Formula, Space group, Case, Theory, Remark, ΔE_sub [eV]
HfTaNbC3, P3m1, "Ti substituting for Nb, 1 in 4", GGA-PBE, -, -0.63
Sc3InN4, Fmmm, "O(N) defect (site 2 of 3), substitution level 1/16", GGA-PBE, -, -2.74
AuSn2, Pbca, "Sb substituting for Sn (site 1 of 2), 1 in 16", MACE-MPA-0 (machine-learned potential), -, 0.06
Mg2SSe, R3m, "Sb(Mg) defect (next to 3 S and 1 Se), substitution level 1/14", MACE-MPA-0 (machine-learned potential), -, 3.52
Sc3TiN4, Pm-3m, "Pb(Ti) defect, substitution level 1/4", MACE-MPA-0 (machine-learned potential), -, 5.75
L12 HfIr3, -, "Cu(Ir) defect, substitution level 1/24", GGA-PBE, -, 0.80
ZrSi3O8, C2, "N substituting for O (site 2 of 4), 1 in 16", GGA-PBE, doubtful: it includes the strain energy of another functional's geometry, 4.85
TaW2MoS8, P-6m2, "As(S) defect (site 4 of 4), substitution level 1/24", PET-OMAD-S (machine-learned potential), doubtful: it includes the strain energy of another functional's geometry, 2.17